Crystal  Symmetry  Case  Functional  Remark  Result
gas-phase protolysis Ni(tmeda)Cl2 + (CH3)2NNH2 → Ni(CH3N(CH3)NH)(tmeda)Cl + HCl  -  tmeda: tetramethylethylenediamine  PW6B95-D3(BJ)//ωB97X-D3(BJ)  the same calculation in ωB97M-V missed its lab check on transition metals' reaction enthalpies; a ground state's spin is unsure  molar reaction enthalpy ΔrH at T = 298 K 129.4 kJ/mol
oxygen-vacancy–nitrogen complex near the interface of m-HfO2(001) grown on a-SiO2  -  1.5 Å into the monoclinic HfO2 from interface 1  HISS  one site in one model; a lower state of another sort isn't counted; not checked against measurements  passivation reaction energy (negative if exothermic) exchanging atoms with N2 molecules (Fermi level at mid-gap of monoclinic HfO2) -0.17 eV; passivation reaction energy (negative if exothermic) from NH3, releasing 3/2 H2 (Fermi level at mid-gap of monoclinic HfO2) 1.06 eV
4H-CSi  No. 186  boron–magnesium complex (B(Si)–Mg(Si)), 4H polytype, charge -2, C1 symmetry, local vibrational mode: the highest of 3, mostly of atoms other than the defect's B, in a phonon gap  HSE06 at r²SCAN's lattice  its lab check passed, but had no case like this  harm. freq. 717 cm⁻¹
a-InZnO (In:Zn = 1:5)  -  Zn atom (bonded to 4 O; 2.85 Å from the defect) at an O vacancy (charge 0; the missing O was bonded to 2 In and 2 Zn; nearest metals Zn at 1.7 Å, In at 1.9 Å, In at 2.3 Å, Zn at 2.3 Å and Zn at 2.9 Å)  HSE06 on r²SCAN geometries  such values missed their lab check; a learned potential made the glass; it may ionize in a larger cell  ⁶⁷Zn quadrupolar coupling constant C_Q -16.9 MHz
bare Ge(100), with buckled dimers (p(2×2))  -  C atom (bonded to O and 2 C, and to Ge of the surface) of intact adsorbed hexafluoroacetylacetone (enol), coverage 0.78 per nm²  r²SCAN+rVV10  -  bond length d(C-O) 1.42 Å; d_min(C–C) 1.49 Å; upper end of the C–C bond-length range 1.52 Å; length of the C-Ge bond to the substrate 2.06 Å; vertical distance above the highest heavy atom of the adsorbate-free surface 1.5 Å
B_1 on Pt(111)  -  -  PBEsol  not checked against measurements  E_ads (vs. isolated atom, negative = bound) -7.102 eV
amorphous In-Ga-Zn oxide (In:Ga:Zn = 2:1:3)  -  In atom (with a share of the trapped electrons; neighbours O at 2.10, 2.30, 2.30, 2.39 and 2.43 Å; nearest metal In at 2.73 Å; 1.76 Å from the defect) at an O vacancy with one H 2.2 Å away (charge -1; as H on metal; the missing O was bonded to 1 Ga and 2 Zn; the metals nearest to the vacant site are In at 1.6 Å, In at 1.8 Å, Ga at 2.5 Å, Zn at 2.6 Å and Zn at 3.2 Å)  r²SCAN  not checked against measurements; a learned potential made the glass; the structure isn't a minimum in HSE06; metals trap two of the electrons, and in HSE06 such forms are almost never as stable as charge +1; includes a lasting rearrangement of the glass; without the cell's charged background, about 0.2 eV higher per unit of positive charge; with the core hole its sign may differ  ΔEB(In 1s, initial state) with respect to the pristine-film In average 0.29 eV; initial-state chemical shift of the In 1s XPS binding energy from the same atom's defect-free value 0.21 eV
a-InGaO (In:Ga = 2:1)  -  O atom (bonded to 3 In and 1 Ga; 2.79 Å from the defect) at an O vacancy (charge +2; the missing O was bonded to 4 In; nearest metals In at 2.3 Å, In at 2.3 Å, In at 2.5 Å, In at 2.7 Å and Ga at 3.8 Å)  LAK on r²SCAN geometries  such values missed their lab check; a learned potential made the glass  ¹⁷O quadrupolar coupling constant C_Q -3.22 MHz